Simulation summary

Task: estimate the r2SCAN meta-GGA result for pyrochlore Dy2O7Ti2 (remark: without LO-TO splitting).
Answer: ω_max(Γ) 786 1/cm